WC-type VN [P-6m2] | DFT-PBEsol | ⟨vF⟩ 2.535 10⁵ m/s
TiGe [P63/mmc, hexagonal] | DFT-PBEsol | ⟨vF⟩ 3.068 10⁵ m/s
InSb [P4/nmm], on the lattice of InBi | DFT (LDA) | ⟨vF⟩ 5.784 10⁵ m/s
TlPb2 [P6/mmm, hexagonal] | DFT-PBE (remark: doubtful) | ⟨vF⟩ 9.525 10⁵ m/s
hexagonal close-packed Mg, at 1.5 GPa | DFT-r2SCAN | ⟨vF⟩ 10.09 10⁵ m/s | m.p. 1133 K; vs experiment: Mg (P63/mmc) at ambient pressure: melting point = 649 °C (99.7% purity)
1T-PtSe2 | DFT-r2SCAN (remark: doubtful) | ⟨vF⟩ 3.662 10⁵ m/s
Al2SbBi [P4mm, tetragonal] | PBE+D3(BJ) (remark: doubtful) | ⟨vF⟩ 4.541 10⁵ m/s
Au2NiAg [F-43m, cubic] | DFT-PBE | ⟨vF⟩ 5.414 10⁵ m/s
Ga2NSb [P-4m2, tetragonal] | PBE+D3(BJ) | ⟨vF⟩ 6.365 10⁵ m/s
AuInSn [Cm, monoclinic] | PBE+D3(BJ)+SOC (remark: doubtful) | ⟨vF⟩ 10.35 10⁵ m/s
PdAu [R-3m] | DFT-PBE | ⟨vF⟩ 5.093 10⁵ m/s
Au3Cu [Pm-3m, cubic] | WC | ⟨vF⟩ 9.359 10⁵ m/s
LiAs [P4/mmm] | LAK (remark: doubtful) | ⟨vF⟩ 13.86 10⁵ m/s
ordered Ta0.5Nb0.5P [P3m1, trigonal] | DFT-r2SCAN | ⟨vF⟩ 2.383 10⁵ m/s
CaCuOSe [Pmmm] | SCAN | ⟨vF⟩ 6.462 10⁵ m/s
B11 TiAg [P4/nmm], +0.75% biaxial strain in the (001) plane | PW91 (remark: doubtful) | ⟨vF⟩ 2.783 10⁵ m/s
CuBr2 [P4/mmm, tetragonal] | DFT (LDA) | ⟨vF⟩ 4.628 10⁵ m/s
HfTaSi2 [Cmmm, orthorhombic] | DFT-PBE | ⟨vF⟩ 5.282 10⁵ m/s
CuCo [P-6m2, hexagonal] | DFT-PBE | ⟨vF⟩ 3.212 10⁵ m/s | spin polarization around the Fermi energy -65.56 % | VRH shear modulus G 64.67 GPa | Young's modulus E in the Hill approximation 171.8 GPa | elastic stiffness constant C11 295.3 GPa | elastic stiffness constant C12 151.4 GPa
RhCu2 [P-3m1, trigonal] | DFT (LDA) (remark: doubtful) | ⟨vF⟩ 3.669 10⁵ m/s
L10 NiCu, +1.5% biaxial strain parallel to (100) | DFT-PBE | ⟨vF⟩ 2.716 10⁵ m/s | ΔE vs. the undeformed cell 3.822 meV/atom
TlAlAs2 [P4/mmm, tetragonal], at 4.5 GPa | DFT-PBE | ⟨vF⟩ 9.497 10⁵ m/s
WMoN2 [P3m1] | DFT-PBEsol (remark: doubtful) | ⟨vF⟩ 3.526 10⁵ m/s
SnSb [P4/mmm] | PBE+D3(BJ) (remark: doubtful) | ⟨vF⟩ 11.66 10⁵ m/s